Simulation summary

Compound; Symmetry; System; Functional; Result; observed
SrMgAsF; P4/nmm; light: 450, lifetime: 1, gap: HSE06, bands: semilocal; a photovoltaic cell's simulation (drift-diffusion, with HSE06's gap and AMSET on r²SCAN's bands); "η_PV (450 nm laser illumination) 23.4 %; open-circuit voltage under 450 nm laser illumination 1.52 V; I_sc per watt of incident laser power at 450 nm 217 mA/W; fill factor under 450 nm laser illumination 71 %"; -
SrNbWO6; P4/mmm; -; r2SCAN meta-GGA; V/N 13 Å^3/atom; -
AgNiPS4; P4_2/mbc; -; r²SCAN+rVV10; calculated smallest direct gap 0.81 eV; -
Ti3CrCo4Si4; Pm; -; GGA-PBEsol; V/N 12 Å^3/atom; -
CaRu2O6; Pnma; -; HSE06 hybrid DFT; calculated E_g 1.4 eV; -
HgCdTe2; R3m; -; r²SCAN+rVV10; V/N 35 Å^3/atom; -
Ta2MoO7; P1; -; r²SCAN+U+rVV10; "mass per unit volume 8.02 g/cm3; signed distance to the hull of all other phases (positive above) 33 meV atom⁻¹"; -
HfN; P6_3/mmc; -; r2SCAN meta-GGA; "mass per unit volume 13.75 g/cm3; atomization energy per atom 7.49 eV atom⁻¹; DOS at the Fermi level 0.099 per eV per atom"; "HfN (NaCl type, Fm-3m): cohesive energy = 8.03 eV per atom; HfN (fcc, Fm-3m): density = 13.84 g/cm³ (theoretical density)"
CuMnFeO3; P2_1/m; -; r2SCAN meta-GGA; "rigidity modulus 35 GPa; elastic modulus (E) 97 GPa"; -
MnRu2Ga2Ge; P4mm; -; r2SCAN meta-GGA; bulk elastic modulus 152 GPa; -
Mn3Fe6Ir3Ga4; Cm; -; r2SCAN meta-GGA; V/N 13 Å^3/atom; -
Sn2WO7; P1; -; r²SCAN+rVV10; V/N 12 Å^3/atom; -
Hf2SiN4; Pmma; -; r2SCAN meta-GGA; "mass per unit volume 9.04 g/cm3; signed distance to the hull of all other phases (positive above) 46 meV atom⁻¹; atomization energy per atom 6.85 eV atom⁻¹; DOS at the Fermi level 0.09 per eV per atom"; -
SrB2O3(OH)2; P2/c; -; r²SCAN+rVV10; "mass per unit volume 3.57 g/cm3; signed distance to the hull of all other phases (positive above) -7 meV atom⁻¹; atomization energy per atom 5.77 eV atom⁻¹"; -
KNaTi2Te4; P-3m1; -; r2SCAN meta-GGA; V/N 29 Å^3/atom; -
Y12Fe2Ru3Pb; Immm; -; r2SCAN meta-GGA; ΔE_f -0.3 eV atom⁻¹; -